Computed values

We ran DFT-r2SCAN on Ti4Mo2Si3C3 [C2/c] and found that its N_3d(E_F) of Ti in states/(eV·Ti atom) is 0.71, its N_4d(E_F) of Mo in states/(eV·Mo atom) is 0.84, its N_3p(E_F) of Si in states/(eV·Si atom) is 0.19 and its N_2p(E_F) of C in states/(eV·C atom) is 0.072. When Hf2RhIrGe2 [Pmc21] is calculated with DFT-r2SCAN, the ε_2^inter(0.5 eV) is 22, the ε_2^inter(0.75 eV) is 13, the ε_2^inter(1 eV) is 13, the ε_2^inter(1.25 eV) is 29, the ε_2^inter(1.5 eV) is 24 and the ε_2^inter(2 eV) is 22. We ran DFT-r2SCAN on IrCuZnGa [I-4m2] and found that its elastic modulus c11 is 237 GPa, its elastic modulus c12 is 149 GPa, its elastic modulus c13 is 166 GPa, its elastic modulus c33 is 236 GPa, its elastic modulus c44 is 69.8 GPa and its elastic modulus c66 is 110 GPa. When BaNiHfS3 [Cmcm] is calculated with DFT-r2SCAN, the bulk modulus B is 80 GPa. When barium titanate [C2/m] is calculated with r2SCAN shifted to the HSE06 gap, the energy at which direct absorption first reaches 1 per micrometre is 5.44 eV, the calculated optical absorption onset relative to E_g is 0.09 eV, the energy at which direct absorption first reaches 10 per micrometre is 5.58 eV, the direct optical absorption coefficient α at λ = 589 nm is 0.00 per μm and the maximum theoretical PV efficiency for a 0.5-micrometer-thick absorber (direct absorption only) is 0.0 %. We ran DFT-r2SCAN on NaNpWO4(SO4) [C2] and found that its volume per atom is 13 A^3/atom. We ran DFT-r2SCAN on wurtzite boron arsenide [P6_3mc] and found that its mean Bader charge on boron atoms is 0.20 e and its mean Bader charge on arsenic atoms is -0.20 e. When Y5IrPd4 [P4/mmm] is calculated with DFT-r2SCAN, the bulk modulus B is 103 GPa. When tribromofluoromethane [Pnma] is calculated with r2SCAN+rVV10, the mean Bader charge on carbon atoms is 0.66 e, the mean Bader charge on bromine atoms is 0.00 e and the mean Bader charge on fluorine atoms is -0.68 e. We ran r2SCAN+rVV10 on BaTaSe3 [P63/mmc] and found that its Re(ε) at 633 nm is 8.7 and its imaginary dielectric function ε_2(633 nm) is 8.0. We ran DFT-r2SCAN on La3Cu11 [Immm] and found that its density of states at the Fermi level is 0.39 per eV per atom. We ran DFT-r2SCAN on ThCo2Si2 [I4/mmm] and found that its N_6d(E_F) of Th in states/(eV·Th atom) is 0.51, its N_5f(E_F) of Th in states/(eV·Th atom) is 0.21, its N_3d(E_F) of Co in states/(eV·Co atom) is 0.60 and its N_3p(E_F) of Si in states/(eV·Si atom) is 0.21. We ran r2SCAN+rVV10 on EuAu2Cl8 [I422] and found that its total magnetic moment per atom is 0.0 μ_B/atom. We ran DFT-r2SCAN on Pd6GaAl2 [P4_2/mnm] and found that its density of states at the Fermi level is 0.33 per eV per atom. We ran DFT-r2SCAN on Ho2Ni2Pb [Cmmm] and found that its average QTAIM atomic volume of Ho is 16.8 Å3, its average QTAIM atomic volume of Ni is 17.7 Å3 and its average QTAIM atomic volume of Pb is 32.5 Å3. When La3Sn2 [P4/mbm] is calculated with DFT-r2SCAN, the calculated bandgap energy is 0.0 eV. When Y2ScTe3 [Immm] is calculated with r2SCAN+rVV10, the density of states at the Fermi level is 0.60 per eV per atom. When Sr2Pt2Au [C2/c] is calculated with DFT-r2SCAN, the ε_2^inter(3 eV) is 9.8 and the ε_2^inter(5 eV) is 7.3. We ran DFT-r2SCAN on Ti4TaIr5 [P4/mmm] and found that its plasma energy is 5.02 eV, its square root of the mean-square Fermi velocity is 4.32 ×10⁵ m/s, its ρλ is 9.60 ×10⁻¹⁶ Ω m², its lowest Drude plasma frequency is 4.53 eV, its largest principal value of ω_p is 5.24 eV and its best-axis ρλ is 8.50 ×10⁻¹⁶ Ω m². We ran r2SCAN+U on CuRh2O4 [Fd-3m] and found that its plasma energy is 1.78 eV, its square root of the mean-square Fermi velocity is 1.38 ×10⁵ m/s, its ρλ is 22.7 ×10⁻¹⁶ Ω m² and its transport spin polarization is -100 %. When Ba2Mg5Sn3 [Ibam] is calculated with DFT-r2SCAN, the density of states at the Fermi level is 0.25 per eV per atom. We ran DFT-r2SCAN on Ag3AuZn2 [C2/m] and found that its R at λ = 450 nm is 69 %, its R at λ = 550 nm is 83 %, its R at λ = 633 nm is 85 % and its R at λ = 650 nm is 86 %. We ran DFT-HSE06 on MgV6O15 [Cm] and found that its calculated E_g (one spin channel) is 3.39 eV. When K3Lu(PO4)2 [P21/m] is calculated with DFT-HSE06, the calculated bandgap energy is 7.1 eV.